Calculations on the band of the wag of SiH2 bonded to Si (mixed with the wag of H bonded to two Si; one mode per cell) at the reacting site after the step Si2H6(g) → Si2H5* + H* (at the two atoms of one dimer (bare Si and bare Si)) on clean Si(001)-2×1 (2.4 nm² cell) with GGA-PBEsol (remark: the product may have lower forms) yield a harmonic wavenumber of 756 cm⁻¹. Calculations on the reaction N-H* + SiMe3(NMe2) → N-SiMe3* + HNMe2 (first ligand exchange) on β-Si₃N₄(101̄0) with 4.5 surface NH₂ and 4.5 surface NH species per square nanometre (1.32 nm² surface cell) with HSE06-D3(BJ)//r2SCAN+rVV10 (remark: r2SCAN+rVV10 missed its lab check on barriers) yield a forward reaction barrier from the adsorbed state of 1.89 eV, a TS energy vs. separated reactants of 1.09 eV, a reverse activation energy from the adsorbed products of 1.74 eV and an effective energy barrier including the desorption step (largest climb from any state to any later state) of 1.89 eV. With B2GP-PLYP-D3(BJ)//ωB97X-D3(BJ), we obtain for the gas-phase bond fission of SbCl₃(PH₃) yielding SbCl₂(PH₃) + Cl (remark: not checked against measurements) a dissociation energy at 0 K of 3.35 eV. Calculations on the reaction [C4H9S]* + Mo(NMe2)4 → NMe2* + [C4H9S]Mo(NMe2)3 (Mo(NMe2)4 = tetrakis(dimethylamido)molybdenum) at a full inhibitor layer of butanethiol (bound by BuSH → C4H9S* + ½ H2; 5.9 per nm²) on bare (110) face of molybdenum (A = 1.54 nm², P = 10 Pa) with transition-state theory on rev-vdW-DF2//r2SCAN+rVV10 (remark: not checked against measurements; an inhibitor lifts off the surface, over an unknown barrier; from a constrained structure, not a true saddle; the final products' energy is unknown; with estimated vibrations) yield a log10 of the net rate per site in s⁻¹ at 150 °C, for this reaction in the absence of competing ones of -86.8, a log10 of the net rate per site in s⁻¹ at 250 °C, for this reaction in the absence of competing ones of -71.3 and a log10 of the net rate per site in s⁻¹ at 350 °C, for this reaction in the absence of competing ones of -60.7. Calculations on a neutral O atom interacting with a neutral Ag atom in vacuum (lowest potential curve found, separated-atom asymptote set to zero) with scalar-relativistic CCSD(T) (remark: not checked against measurements) yield a pair interaction energy at an interatomic distance of 1.8 Å of -1.543 eV. Calculations on a neutral Bi atom on Si's site in H-terminated Si(001)-(2×1) (2.36 nm² supercell) with HSE06-D3(BJ)//r2SCAN+rVV10 (remark: its electronic state is in doubt; its k-points omit Γ, so the gap may be too wide) yield a theoretical gap of the thin slab with its surface states (with Bi in the fourth atomic layer (under a dimer row)) of 0.11 eV, a highest occupied level of the slab (with Bi in the fourth atomic layer (under a dimer row), relative to vacuum) of -3.56 eV, a lowest unoccupied level of the slab (with Bi in the fourth atomic layer (under a dimer row), relative to vacuum) of -3.45 eV, a theoretical gap of the thin slab with its surface states (with Bi in the sixth atomic layer) of 0.15 eV, a highest occupied level of the slab (with Bi in the sixth atomic layer, relative to vacuum) of -3.64 eV and a lowest unoccupied level of the slab (with Bi in the sixth atomic layer, relative to vacuum) of -3.50 eV. With DD-RSH-CAM, we obtain for B on Mg's site in rutile MgF2 (P42/mnm) (remark: this method missed its lab check on levels) a zero-phonon line (ZPL) for hole capture at q = 0 of 11.27 eV, a relaxation energy for hole capture in charge state 0 of 4.24 eV, an average phonon energy for hole capture in charge state 0 of 71 meV, a lower-bound estimate of the Huang–Rhys parameter S for hole trapping in charge state 0 of 59.6, a classical hole capture barrier (q = 0) of 2.91 eV and a peak emission energy Eem for hole capture at charge 0 (if radiative) of 7.03 eV. With optB86b-vdW on r2SCAN geometries, we obtain for Co on Ir's site in Ir (Fm-3m) a Co magnetic moment of 0.83 Bohr magnetons. Calculations on a free-standing (001) film of 6 cation layers cut from polar orthorhombic (Pca21) ZrO2 (polar axis c, with 2 × (O replaced by NH) on each face per 27 Å² cell, faces named by its polarization as cut) with LDA on r2SCAN+rVV10 geometries (remark: not checked against measurements; the film left that phase as it relaxed, and what it became depends on the search; sensitive to the arrangement of H) yield a vacuum level step across the film (positive-polarization side minus negative-polarization side) of 0.00 eV. Calculations on strontium calcium indium germanide (SrCa₂In₂Ge) (Cmcm, #63) (r2SCAN-relaxed structure, a < b < c) with r²SCAN yield an areal ballistic conductance for transport normal to the (001) plane of 0.109 ×10¹⁵ S/m², an areal ballistic conductance for transport normal to the (100) plane of 0.380 ×10¹⁵ S/m², an areal ballistic conductance for transport normal to the (010) plane of 0.0963 ×10¹⁵ S/m², an areal ballistic conductance for transport normal to the (110) plane of 0.357 ×10¹⁵ S/m², an areal ballistic conductance for transport normal to the (101) plane of 0.361 ×10¹⁵ S/m² and an areal ballistic conductance for transport normal to the (011) plane of 0.115 ×10¹⁵ S/m². Calculations on the gas-phase dissociative ionization e⁻ + Ru(chd)(CO)3 → Ru(CO)3 + chd⁺ + 2 e⁻ (chd: 1,3-cyclohexadiene) with ωB97M-V//ωB97X-D3(BJ) (remark: not checked against measurements) yield a 0 K thermochemical threshold energy of 10.71 eV. Calculations on an H on metal at an O vacancy holding one H (charge +1) in amorphous 2:1:1 indium-gallium-zinc oxide with LAK on r2SCAN geometries (remark: such values missed their lab check, which had only other elements; a learned potential made the glass; some sites include a lasting rearrangement of the glass) yield an avg. absolute ²H QCC (C_Q, 20 sites) of 0.054 MHz, a lower end of the range of ²H C_Q magnitudes at 20 sites of 0.022 MHz, a magnitude of the ²H NQCC C_Q, highest of 20 sites of 0.086 MHz, a 1σ width of the distribution of ²H quadrupolar coupling (C_Q) magnitudes over 20 sites of 0.018 MHz, a size of the quadrupole coupling C_Q of ²H (mean over the 3 sites where it's bonded to 1 Ga and 1 Zn) of 0.069 MHz and a size of the quadrupole coupling C_Q of ²H (mean over the 3 sites where it's bonded to 2 In) of 0.046 MHz. With optB88-vdW//rev-vdW-DF2, we obtain for SiHOC(CH₃)(CHC(CH₃)(O))(ads) → acac(ads) + SiH(ads) on CoSi(100) (Co/Si-terminated) (acac: acetylacetonate) (remark: not checked against measurements) a reaction energy relative to isolated adsorbed species, without coadsorbate interactions of 0.41 eV. Calculations on the homogeneous gas reaction in which Co(CO)₃ oxidatively adds H₂ to afford CoH₂(CO)₃ with transition-state theory with Eckart tunneling on r2SCAN-D4//ωB97X-D3(BJ) (remark: the same calculation in ωB97M-V missed its lab check on rates; a lower saddle may exist; may be far slower at low pressure) yield a log10 k_HPL at 100 °C (k in cm³/molecule/s) of -14.2, a log10 k_HPL at 200 °C (k in cm³/molecule/s) of -13.7, a log10 k_HPL at 300 °C (k in cm³/molecule/s) of -13.3 and a log10 k_HPL at 400 °C (k in cm³/molecule/s) of -13.0. Calculations on an m-Hf₀.₅Zr₀.₅O₂ (1̄11) slab in vacuum (P21/c, 6 cation layers) (Hf and Zr in alternate planes, bare, doped with 2 N for O and 1 O vacancy per 44 Å² cell, dopants in the second cation layer) with r2SCAN+rVV10 (remark: this method missed its lab check; includes a move of the O vacancy to the surface) yield a dopant E_seg vs. mid-film position (favorable if negative) of -0.492 eV per N. With HSE06-D3(BJ)//r2SCAN+rVV10, we obtain for the reaction Hf(NH3)* + NH3(g) → Hf(NH3)2* at the added Hf atom (originally bonded to 6 F) on HfF₄(100) + 1 HfF₄ unit (1.52 nm² surface cell) (remark: not checked against measurements) a ligand-uptake reaction energy of -1.51 eV. With r2SCAN+rVV10, we obtain for the reaction Ru(tmm)(CO)3 → C7H5O3Ru* + H* (by C-H scission; Ru(tmm)(CO)3 = tricarbonyl(trimethylenemethane)ruthenium) at a full inhibitor layer of thiophene (bound by thiophene → C4H4S*; 2.5 per nm²), less one molecule per cell, on bare (0001) face of ruthenium (1.57 nm² supercell) a r‡(C–H) for the reacting atoms of 1.56 angstrom, a r‡(H–Ru) for the reacting atoms of 1.63 angstrom and a r‡(C–Ru) for the reacting atoms of 2.05 angstrom. Calculations on an O atom (bonded to 3 In and 1 Ga at 1.88 to 2.37 Å) in amorphous 2:3:1 indium-gallium-zinc oxide (non-defective cell, melt-quench realization 2) with LAK on r2SCAN geometries (remark: such values missed their lab check; a learned potential made the glass) yield a C_Q(¹⁷O) of -2.34 MHz. With PBEsol ΔSCF on r2SCAN+rVV10 geometries, we obtain for a Cl atom (bonded to Ta; Cl-Ta 2.35 Å) of intact adsorbed TaCl5 on bare Pnma-NiSi(010) (shortest cell edge along b) (adsorbed at an areal density of 0.89/nm²) (remark: its lab check passed, but had no case like this; the thin slab distorts; the surface is metastable, as it has a lower form; at best metastable, as a reacted form is lower; a charge-transfer final state, so the main line may lie higher) a Cl 2p3/2 core-electron binding energy (CEBE) from EF on a scale anchored to one measured line of 198.18 eV. Calculations on an added aluminum atom in amorphous SiO₂ of normal density made by bond switching (charge state 0, ground-state site in each structural model, averaged over models) with PBEsol on r2SCAN geometries (remark: not checked against measurements; the glass is a bond-switching model) yield a solution energy with bulk aluminum as the reference state of 2.00 eV and a formation energy with μ_Al set to the energy of an isolated Al atom of -1.81 eV. Calculations on Si/C co-substituted wurtzite Al₀.₆₇Sc₀.₃₃N (8.33% of cation sites Si, 8.33% of anion sites C) (zero stress, one Al₂₈Sc₁₆Si₄C₄N₄₄ special quasirandom structure (SQS)) with r2SCAN+rVV10 yield a CN_eff(Al) of 4.0, an average first-shell bond length of Al of 1.911 angstrom, a CN_eff(Sc) of 4.0, an average first-shell bond length of Sc of 2.089 angstrom, a CN_eff(Si) of 3.9 and an average first-shell bond length of Si of 1.819 angstrom. With r²SCAN, we obtain for copper (Fm3̄m, #225) (under uniaxial tension along [100], all other stress components relaxed) (remark: past the first instability in r2SCAN) an ε_trans (⊥ load, ⊥ [010]) at ε_axial = +10% of -3.2 %, an ε_trans (⊥ load, ⊥ [010]) at ε_axial = +12.5% of -3.8 %, an ε_trans (⊥ load, ⊥ [010]) at ε_axial = +15% of -4.3 %, an ε_trans (⊥ load, ⊥ [010]) at ε_axial = +17.5% of -4.6 %, an ε_trans (⊥ load, ⊥ [010]) at ε_axial = +20% of -5.0 % and an ε_trans (⊥ load, ⊥ [010]) at ε_axial = +22.5% of -5.3 %. With transition-state theory on optB88-vdW//r2SCAN+rVV10 (no better than guessing on published processes), we obtain for the initial uptake of Mo(C6H6)2 after the inhibitor bis(dimethylamino)dimethylsilane (100 Pa; a layer with a one-molecule gap in each cell wherever it stays) on bare TiN(100) against amorphous Al₂O₃ terminated by 7.2 OH per nm² (precursor partial pressure 10 Pa) (remark: r2SCAN+rVV10 missed its lab check on sticking probabilities; first steps on ideal surfaces, not a film's selectivity; one patch of a glass that a learned potential made; the limits are for a further step that takes 1 s or no time; the slab has a lower form; this approach missed its lab check on selectivity; uptake on TiN(100) is rough) a lower end of the estimated range of log10 of the TiN(100) versus Al₂O₃ uptake-rate ratio at 150 °C of -10.4 and an upper end of the estimated range of log10 of the TiN(100)-to-Al₂O₃ uptake rate ratio at 150 °C of 9.2. Calculations on a supported Co_3 cluster on bare ZrN(100) (lowest-energy structure found, unreacted with the surface) with r2SCAN+rVV10 (remark: this method missed its lab check; its magnetic state differs between methods) yield a cluster binding energy per atom vs. separated adatoms on the surface (positive = bound) of 0.47 eV, an energy cost of splitting off one atom as an isolated adatom of 0.62 eV and an average binding energy per atom of the supported cluster, free-atom reference (positive = bound) of 3.42 eV.